First-principles data

Crystal  Case  Functional  Remark  Result
formation of C* and H* from surface-bound CH on the (111) facet of Rh with preadsorbed I at an areal density of 6.0 nm⁻²  slab cell with a surface area of 1.01 nm²  harmonic transition-state theory on rev-vdW-DF2  this method missed its lab check on clean surfaces' barriers  log10 of the forward rate constant in s⁻¹ at 200 °C 0.0; log10 of the forward rate constant in s⁻¹ at 300 °C 2.3; log10 of the forward rate constant in s⁻¹ at 400 °C 4.0; lg(k_rev/s⁻¹) at 300 °C, site-normalised, unit coverages 7.6
amorphous InGaZnO4 of low density (5.53 g/cm³)  Ga atom (bonded to 4 O; 3.87 Å from the defect) at interstitial H (charge -1; as H on metal; nearest metals Ga at 1.6 Å, In at 2.5 Å, In at 2.5 Å, Zn at 2.6 Å and Ga at 2.6 Å)  HSE06 on r²SCAN geometries  such values missed their lab check; a learned potential made the glass; usually not the lowest form at this charge  ⁷¹Ga quadrupolar coupling constant C_Q 21.0 MHz
a free-standing (001) film of 6 cation layers cut from polar orthorhombic (Pca21) ZrO2  polar axis c, 1×2 cell, with 1 × (F⁻ added on the positive face and O replaced by F on the negative face) per 53 Å² cell  r²SCAN+rVV10  not checked against measurements  average M–O_4c bond length on the negative polar face 2.26 Å; average Bader charge of 4-fold cation-coordinated oxygen at the negatively polarized surface -1.37 e
Ti substituting for Ni at the Σ9 (221)[1-10] symmetric tilt grain boundary in CsCl-type NiAl  solute replacing Ni at 2.8 Å from the GB plane, coverage of 1 atom per 0.74 nm²  DFT (r2SCAN)  not checked against measurements  ΔE_seg from a substitutional site in bulk NiAl (negative = attractive) -0.35 eV